First-principles data

O$_4$TaY (space group Cmc2$_1$, orthorhombic)
functional: HSE
CBM effective mass: 1.58 m0

Cd$_2$S$_3$TeZn$_2$ (space group Cm, monoclinic)
functional: r²SCAN
CBM effective mass: 0.15 m0

Ga$_3$Mg$_2$Ru (space group R$\bar{3}$m, rhombohedral)
functional: DFT-LDA
remark: doubtful: it includes the strain energy of another functional's geometry
ΔH$_f$: -0.31 eV per atom

La$_3$RuZn$_2$ (space group P4/mmm, tetragonal), -2.4% biaxial strain parallel to (001)
functional: HISS
average volume per atom: 25.1 Å³/atom

HfN$_4$Ti$_2$Zr (space group P3m1, trigonal)
functional: MACE-MPA-0 (machine-learned potential)
VRH shear modulus G: 153.8 GPa
polycrystalline Young's modulus (Hill): 383.1 GPa
second-order elastic constant C$_{11}$: 489.9 GPa
second-order elastic constant C$_{12}$: 140.6 GPa
second-order elastic constant C$_{13}$: 119.3 GPa
second-order elastic constant C$_{33}$: 517.4 GPa

La$_2$ScY (space group I$\bar{4}$m2, tetragonal)
functional: GGA-PBEsol
second-order elastic constant C$_{33}$: 52.86 GPa
second-order elastic constant C$_{44}$: 26.91 GPa
direction-averaged Drude plasma frequency: 3.612 eV
ħω_p,ab: 3.720 eV
ħω_p,c: 3.388 eV
direction-averaged ρλ: 10.89 10⁻¹⁶ Ω m²

CInLi (space group F$\bar{4}$3m, cubic)
functional: r²SCAN
volumetric mass density: 5.720 g/cc
mean distance to the closest neighbouring atom: 2.328 Å
a: 5.375 Å
average of the 4 shortest interatomic distances from the In site: 2.328 Å

Pt$_2$Ta (space group Cmcm, orthorhombic), under +1.5% shear between [001] and [100]
functional: HSE
lowest Γ-point phonon frequency excluding acoustic modes (imaginary reported as negative): 49.31 cm^-1

Ge$_3$NbPt$_2$ (space group Pm, monoclinic)
functional: r2SCAN+SOC
density of states within about 0.2 eV of the Fermi energy: 0.396 states/eV per atom

FeSi$_2$ (space group P4/mmm, tetragonal), uniaxial strain ε = +2% along [001]
functional: DFT-LDA
computed bandgap energy: 0.00 eV
experiment: unstrained FeSi2 (orthorhombic β, Cmce): band gap 0.85 eV (298 K, direct)

AgFr$_2$I$_6$Lu (space group Fm$\bar{3}$m, cubic)
functional: GGA-PBEsol
mean electronic dielectric constant ε$_∞$: 4.708
orientationally averaged refractive index in the long-wavelength limit: 2.170
birefringence n$_∥$ − n$_⊥$ relative to the optic axis: 0.000

GeTi$_2$ (space group I4/mmm, tetragonal)
functional: r2SCAN+SOC
density of states within about 0.2 eV of the Fermi energy: 0.941 states/eV per atom
ΔE relative to P$\bar{6}$2m: 40.86 meV per atom

Ni$_5$Pt (space group P4/mmm, tetragonal)
functional: MACE-MPA-0 (machine-learned potential)
remark: without LO-TO splitting
highest Γ-point phonon frequency: 254 cm^-1

Al$_5$As$_3$Ga$_2$P$_4$ (space group R3m, rhombohedral)
functional: r²SCAN
CBM effective mass: 0.35 m0

Cd$_2$HgSSe$_3$Zn (space group Pmm2, orthorhombic), -2.4% biaxial strain parallel to (001)
functional: SCAN+rVV10
remark: doubtful: the cell isn't fully relaxed
average volume per atom: 25.5 Å³/atom

AlB$_3$N$_3$P (space group Cm, monoclinic)
functional: HSE
computed smallest valence-to-conduction band gap at the same k-point: 2.003 eV

AgCdCuGeSe$_4$ (space group I$\bar{4}$, tetragonal)
functional: HSE
computed bandgap energy: 0.83 eV

CoSi (space group Pnma, orthorhombic), +1.2% biaxial strain parallel to (001)
functional: HSE
lowest Γ-point phonon frequency excluding acoustic modes (imaginary reported as negative): -103.3 cm^-1

Mg$_3$NiRh$_2$ (space group Cmmm, orthorhombic)
functional: HSE
remark: doubtful: it includes the strain energy of another functional's geometry
ΔH$_f$: -0.50 eV per atom

RuNi2Ag (space group R-3m), on the lattice of CoNi2Ag
functional: GGA-PBEsol
lowest Γ-point phonon frequency excluding acoustic modes (imaginary reported as negative): 78.51 cm^-1

MoTi$_2$ (space group I4/mmm, tetragonal)
functional: GGA-PBEsol
ΔH$_f$: -0.06 eV per atom

Cl$_5$Cs$_2$Zn (space group P4/mmm, tetragonal)
functional: GGA-PBEsol
density of states within about 0.4 eV of the Fermi energy: 1.070 states/eV per atom
second-order elastic constant C$_{11}$: 11.07 GPa
second-order elastic constant C$_{12}$: 15.54 GPa
second-order elastic constant C$_{13}$: 10.66 GPa
second-order elastic constant C$_{33}$: 34.11 GPa
second-order elastic constant C$_{44}$: 9.69 GPa

HgPb$_2$Se$_4$Sn (space group P2/m, monoclinic)
functional: r²SCAN
average of the 6 shortest interatomic distances from the Hg site: 2.948 Å

Al$_4$C$_2$SSe (space group I$\bar{4}$, tetragonal)
functional: revTPSS
computed bandgap energy: 1.41 eV